Task: estimate the mBJ result for Hg2TiSe4 (space group C2).
Answer: calculated E_g 0.99 eV